Simulation summary

Crystal & Space group & Case & Functional & Remark & Result \\
\hline
the gas-phase insertion WF6 + SiHCl → W(SiHClF)F5 & - & - & transition-state theory with Eckart tunneling on r2SCAN-D4//ωB97X-D3(BJ) & the same calculation in ωB97M-V missed its lab check on rates; may be far slower at low pressure & log10 of the rate constant in cm³ molecule⁻¹ s⁻¹ (100 °C, high-pressure limit) -15.5; log10 of the rate constant in cm³ molecule⁻¹ s⁻¹ (200 °C, high-pressure limit) -15.1; log10 of the rate constant in cm³ molecule⁻¹ s⁻¹ (300 °C, high-pressure limit) -14.8; log10 of the rate constant in cm³ molecule⁻¹ s⁻¹ (400 °C, high-pressure limit) -14.6 \\
fluorinated silicate glass (SiOF) containing 7 at.% F (Si36F8O68 cell) & - & reaction Si-O + H2S → Si-SH + H-O of one molecule with one Si-O bond, for one 1.63 Å Si–O bond selected for low product energy, attacked Si coordinated by 4 O, leaving O by 2 Si, Si–O–Si angle 128° & r2SCAN+rVV10 & this method missed its lab check on reaction energies; the glass is a bond-switching model & reaction energy (from the free gas and the empty glass, negative if favourable) 0.10 eV \\
Fe on W's site beside O on Se's site in free-standing monolayer 2H-WSe2 & - & - & dielectric-dependent range-separated hybrid r2SCAN & a charge is only barely stable & most stable charge with Fermi level in mid gap 0.00 e; highest stable charge 1 e; lowest stable charge -2 e \\
bare (0001)-oriented titanium surface & - & C atom (in C2H3O; bonded to 3 H and C) of reacted acetic acid (split into C2H3O (on Ti) and OH (on Ti)), coverage 0.84 × 10¹⁴ cm⁻² & r2SCAN+rVV10 & other products may be lower & bond length C-H 1.10 Å; bond length C-C 1.51 Å; height above the adsorbate-free surface's top heavy atom 2.9 Å \\
LaCl3(10-10) & - & top La atom (originally bonded to 8 Cl) carrying 1 HCOO (the surface has 1 Cl fewer), 1.96 nm² cell & r2SCAN+rVV10 & - & Bader charge of the La atom 2.18 e; total Bader charge of the ligands -0.72 e; outward displacement of the La atom 0.03 Å; length of the La atom's shortest bond to the surface 2.90 Å; number of the La atom's remaining bonds to the surface 7 \\
gallium zinc oxide (amorphous, 1 Ga per 2 Zn) & - & O atom (neighbours Zn at 1.88 Å (which has 4 O), Zn at 1.89 Å (3 O), Zn at 1.91 Å (4 O); 3.21 Å from the defect) at an O vacancy (charge 0; the missing O was bonded to 1 Ga and 3 Zn; nearest metals Zn at 1.6 Å, Zn at 1.7 Å, Ga at 1.8 Å, Zn at 2.3 Å and Zn at 3.5 Å), broadening = 1 eV, energy calibrated to expt. ZnO peak & LAK with a full core hole on r2SCAN geometries & such values missed their lab check; a learned potential made the glass & onset of the O K-edge absorption (where the cross-section reaches 0.25 Mb) 531.53 eV; centroid of the O K-edge absorption (over 528 to 548 eV) 538.62 eV; peak energy of the O K-edge absorption (1st of 4 peaks) 533.0 eV; peak energy of the O K-edge absorption (2nd of 4 peaks) 536.4 eV; peak energy of the O K-edge absorption (3rd of 4 peaks) 539.1 eV; peak energy of the O K-edge absorption (4th of 4 peaks) 542.3 eV \\
ordered Mg0.125Zn0.875Se & #216 & Re_{Mg} defect, alloy with ordered site occupancies & r2SCAN with HSE06 band edges & spin-orbit coupling matters here, and is left out; less sure for a partly filled d or f shell; the host's gap may be too narrow & transition level above valence band (+2/+1) 0.69 eV; transition level below conduction band (+2/+1) 1.81 eV; transition level above valence band (+1/0) 1.85 eV; transition level below conduction band (+1/0) 0.64 eV \\
w-AlN:Fe with Fe at 8.33% of cation sites & - & zero external stress, single Al44Fe4N48 SQS cell, concerted ferroelectric switching via layered hexagonal geometry & r2SCAN+rVV10 & this method missed its lab check; an electronic state is unsure; real films switch at far lower fields & intrinsic coercive field from the path's steepest slope (forward) 30.5 MV/cm; intrinsic coercive field from the path's steepest slope (backward) 30.5 MV/cm \\
near-interface V_Ge in a SiO2/Si0.75Ge0.25(110) stack (Si0.75Ge0.25 strained to the Si lattice) & - & 2.9 angstroms inside the Si0.75Ge0.25 from interface 1, at a site with 1 Ge and 3 Si bonds & HISS & one site in one model; a nearby site is lower; a lower state of another sort isn't counted; not converged with the cell's size; the same calculation in HSE06 missed its lab check & effective correlation energy U (charge 0) 0.73 eV \\
amorphous InGaZnO4 with 6.9 OH per nm² & - & band of the Ga-O stretch of OH bonded to Ga (2 modes per cell) at the reacting site after the step O-HfCl3* + H2O → O-HfCl2(OH)* + HCl (earlier: HfCl4 binds at O-H and loses Cl as HCl), 1.2 nm² cell & DFT (PBEsol) & one small patch, and a learned potential made the glass; other bonds also changed, which the equation doesn't show; the product may have lower forms & mean length of the stretching bonds 1.814 Å \\
β-Si3N4(0001) with surface densities of 6.0 nm⁻² for NH2 and 6.0 nm⁻² for NH & - & band of the scissor of NH2 bonded to Hf and Si (one mode per cell) at the reacting site before the step N-Hf(NH2)(NMe2)2* + NH3 → N-Hf(NH2)2(NMe2)* + HNMe2 (earlier: Hf(NMe2)4 binds at N-H and loses NMe2 as HNMe2, then NH3 replaces the grafted group's NMe2 with NH2, releasing HNMe2), lateral cell size 1.5 nm² & r2SCAN+rVV10 & such values missed their lab check in r2SCAN+rVV10 & harmonic wavenumber 1577 cm-1; harmonic wavenumber with D in place of H 1168 cm-1 \\
the reaction SiH2Cl2* → SiH2Cl* + Cl* on Si-terminated NiSi2(111) precovered with 8.7 Cl per nm² & - & 1.15 nm² cell & r2SCAN+rVV10//rev-vdW-DF2 & the same calculation in rev-vdW-DF2 missed its lab check on clean surfaces' barriers; the barrier may be too high, as the path starts above the reactants' lowest state; the surface itself rearranges; the layer rearranges into a higher form than its reference, and a lower one may exist & energy of the transition state relative to the gas-phase reactant 3.10 eV \\
the gas-phase insertion MoCp2Cl2 + SiH2 → Mo(SiH2Cl)Cp2Cl & - & - & ωB97M-V//ωB97X-D3(BJ) & this method missed its lab check on transition metals' reaction enthalpies & reaction enthalpy at 298 K -328.9 kJ/mol; Gibbs energy of reaction at 100 °C and 1 bar -259.5 kJ/mol; Gibbs energy of reaction at 200 °C and 1 bar -240.4 kJ/mol; Gibbs energy of reaction at 300 °C and 1 bar -221.3 kJ/mol; Gibbs energy of reaction at 400 °C and 1 bar -202.3 kJ/mol \\
isolated Na atom adsorbed on the basal plane of single-layer 1T-PtS2 & - & - & HSE06//r2SCAN+rVV10 & the same calculation in r2SCAN+rVV10 missed its lab check on barriers; the program warned about an electronic state; may depend on the cell and k-mesh & hopping diffusion barrier in the easiest direction 0.089 eV \\
borosilicate glass with four B to 15 Si (modelled as Si30B8O72) & - & reaction Si-O + NH3 → Si-NH2 + H-O of one molecule with one Si-O bond, at one 1.61 Å bond picked as typical, with the attacked Si bonded to 4 O, and the leaving O to 2 Si at an angle of 148° to the bond & rev-vdW-DF2 on r2SCAN+rVV10 geometries & the same calculation in r2SCAN+rVV10 missed its lab check on reaction energies; the glass is a bond-switching model & reaction energy (from the free gas and the empty glass, negative if favourable) 0.98 eV \\
combined HF and H3O⁺ cleavage of the Si-O bond of Si(OH)3-OSi(CH3)3, a cluster model of a silylated oxide or low-k film, in water & - & reactants plus 3 explicit H2O, preformed etchant complex conc. 1 M, associative mechanism, alt. to lowest path found & ωB97M-V/SMD//B3LYP-D4 & this method missed its lab check & Gibbs energy barrier at 25 °C (largest rise from the reactants or any minimum reached first) 69.6 kJ/mol \\
Cu growth on the Cu(111) surface by thermal ALD with Cu(acac)2/O2/NH3 cycles & - & doses: 10 Pa for 2 s then 100 Pa for 10 s then 100 Pa for 10 s, with 5 s purges, acac: acetylacetonate & a mean-field microkinetic model on optB88-vdW//rev-vdW-DF2 (worse than guessing on published processes) & this model missed its lab check; the precursor already loosens a ligand as it lands; the model has no sink for the precursor's carbon, so any that stays limits growth; saturation is unsure, as dense layers rebuild the surface; self-limited growth, with solid Cu3N (which is unstable to its elements at 300 °C, and so stands for an impure film) favoured & net Cu growth per cycle (200 °C) 1.9 atoms/nm² \\
Mo3Si (trimolybdenum silicide) & #223 & Mn_{Mo} defect & optB86b-vdW on r2SCAN geometries & not checked against measurements & solution energy (against bulk Mn and bulk Mo) 0.50 eV \\
a-In–Ga–Zn–O with cation ratio In:Ga:Zn = 2:1:2 & - & O atom (bonded to 4 Zn; to 1 Ga and 3 Zn without the defect; 3.79 Å from the defect) at interstitial H (charge +1; as a hydroxyl; nearest metals Zn at 2.5 Å, Zn at 2.6 Å, In at 2.8 Å, In at 2.8 Å and In at 3.2 Å) & DFT (r2SCAN) & not checked against measurements; a learned potential made the glass; includes a lasting rearrangement of the glass; without the cell's charged background, about 0.2 eV higher per unit of positive charge; with the core hole its sign may differ & initial-state O 1s binding-energy shift (relative to its element's mean in the defect-free film) 0.09 eV; initial-state O 1s binding-energy shift (relative to the same atom without the defect) 0.45 eV \\
gaseous VH(OEt)3 & - & name: triethoxohydridovanadium & ωB97M-V//ωB97X-D3(BJ) & - & V 3d share of the extra electron's orbital in the relaxed anion 88 %; O 2p share of the extra electron's orbital in the relaxed anion 6 %; share of the extra electron's orbital in the relaxed anion that lies outside the free atoms' occupied shells 4 %; root-mean-square radius of the extra electron's orbital in the relaxed anion 1.1 Å \\
cubic scandium(III) oxide & - & F_{O}–N_{O} complex, charge state -1, C1 symmetry & DFT (r2SCAN) & - & mean distance from N to 3 Sc neighbours (for the defect's N) 2.063 Å; mean distance from F to 2 Sc neighbours (for the defect's F) 2.147 Å; net spin moment 1 μB \\
indium gallium oxide (amorphous, 1 In per 2 Ga) & - & O atom (neighbours Ga at 1.82 Å (which has 4 O), Ga at 1.88 Å (4 O), In at 2.12 Å (5 O)), quenched sample no. 1, free of defects, convolved with a 1 eV broadening function, energies calibrated on the observed peak of ZnO & r2SCAN with half a core hole & such values missed their lab check; a learned potential made the glass & onset of the O K-edge absorption (where the cross-section reaches 0.25 Mb) 532.71 eV; centroid of the O K-edge absorption (over 528 to 548 eV) 539.23 eV; peak energy of the O K-edge absorption (1st of 3 peaks) 534.4 eV; peak energy of the O K-edge absorption (2nd of 3 peaks) 537.5 eV; peak energy of the O K-edge absorption (3rd of 3 peaks) 539.1 eV \\
alpha-aluminium oxide & - & La_{Al}–Zr_{Al} complex, charge -1, spin 1, about C1 symmetry, nucleus: Zr with 6 O at 2.08 to 2.24 Å, part of the defect and with the most spin & PBEsol on HSE06 geometries & hardly checked against measurements for such a metal; much of the isotropic part may be the PAW potential's error; the isotropic part is numerically unsure by about 3 MHz; the orbital term is left out, and may be large; the isotropic part lacks core polarization & isotropic ⁹¹Zr hyperfine coupling a 38.9 MHz \\
adsorbed HfF3 on the silicon-terminated (210) surface of HfSi (indexed with b < c < a) & - & - & rev-vdW-DF2 & - & zero-point energy change on adsorption 0.03 eV; net Bader charge on the adsorbate -0.08 e; work function change on adsorption (one adsorbate per 1.07 nm²) 0.17 eV; highest harmonic wavenumber of the adsorbate 611 cm-1 \\
reaction AlH2(N(CH3)2)* → AlH(N(CH3)2)* + H* on Al/Cu-terminated θ-CuAl2(101) & - & - & harmonic transition-state theory on optB88-vdW//rev-vdW-DF2 & the same calculation in rev-vdW-DF2 missed its lab check on barriers & log10 of the forward rate constant in s⁻¹ (200 °C) 9.0; log10 of the forward rate constant in s⁻¹ (300 °C) 9.8; log10 of the forward rate constant in s⁻¹ (400 °C) 10.3; log10 of the backward rate constant in s⁻¹ (300 °C, per site at unit coverages) 10.3; log10 of the reaction probability per collision from the gas (300 °C) 0.0 \\
added La atom in a-Si4O5N2 & - & ensemble mean over amorphous models, lowest-energy site in each & DD-PBE0 on r2SCAN geometries & not checked against measurements; a learned potential made the glass & transition level above valence band (+3/+1) 2.74 eV \\
a-In–Ga–Zn–O with cation ratio In:Ga:Zn = 4:2:3 & - & O atom (bonded to 2 Ga and 1 Zn; 3.30 Å from the defect) at an O vacancy holding one H (charge -1; as H on metal; the missing O was bonded to 1 In, 1 Ga and 1 Zn; nearest metals Ga at 1.8 Å, Zn at 2.5 Å, In at 2.6 Å, Zn at 3.0 Å and In at 3.5 Å) & DFT (r2SCAN) & such values missed their lab check; a learned potential made the glass; it may ionize in a larger cell; metals trap two of the electrons, and in HSE06 such forms are almost never as stable as charge +1 & quadrupole coupling C_Q of ¹⁷O 4.49 MHz; field-gradient asymmetry η 0.37 \\
O atom in an interstitial position near the boundary between orthorhombic Hf0.5Zr0.5O2(100) and amorphous SiO2 & - & 1.2 Å from interface 1 on the a-SiO2 side, q = +2: 1 O + 1 Si neighbours, q = -2: 1 Hf + 1 Si neighbours & hybrid DFT (HSE06) & one site in one model; a metastable level; this method missed its lab check; includes rebonding & vertical level above valence band of orthorhombic Hf0.5Zr0.5O2 (charge -1 to 0) 0.29 eV; relaxation energy after the vertical transition (charge -1 to 0) 2.45 eV; mass-weighted displacement ΔQ between the charge states (0/-1) 12.8 amu^½ Å \\
wurtzite aluminum nitride & #186 & Ga_{Al}–Li_{Al} complex, q = -1, S = 1/2, approximate Cs symmetry & DD-PBE0 on HSE06 geometries & - & net spin on all the Al atoms 0.00 electrons; net spin on all the Ga atoms -0.01 electrons; net spin on all the Li atoms 0.02 electrons; net spin on all the N atoms 0.99 electrons \\
(101) surface of α-cristobalite SiO2 with 4.9 Q³ silanols/nm² & - & band of the Si-O stretch of O bonded to Hf and Si (mixed with the Hf-O stretch of O bonded to Hf and Si; one mode per cell) at the reacting site after the step O-H* + HfCp(NMe2)3 → O-Hf(C5H5)(NMe2)2* + HNMe2, lateral cell size 1.6 nm² & DFT (PBEsol) & not checked against measurements; the product may have lower forms; rough, from few k-points & infrared intensity (per cell, summed over both in-plane directions) 250 km/mol \\
pristine monoclinic HfO2(001) & - & Cl atom (bonded to Si; one of 2 alike) of intact adsorbed SiCl4, coverage 0.95 × 10¹⁴ cm⁻² & r2SCAN on r2SCAN+rVV10 geometries & the surface is metastable, as it has a lower form; at best metastable, as a reacted form is lower & Bader charge of Cl (ground state) -0.74 e; Bader charge of Cl (with the core hole, counting its charge) 0.02 e; adsorbate's gain of Bader electrons with the core hole (which overstates the charge transfer) 0.18 \\
•N≡Si2Ga dangling bond with an added H, near the interface of Si3N4 on polar-face Al0.25Ga0.75N & - & a-Si3N4, 1.1 Å from interface 1 on metal-polar Al0.25Ga0.75N(0001) & TASK & one site in one model; shallow levels aren't counted; a lower structure may be missing; the carrier is trapped on other atoms nearby & stable charge with the Fermi level at the VBM of Al0.25Ga0.75N 1 e; stable charge with the Fermi level at the CBM of Al0.25Ga0.75N 0.00 e \\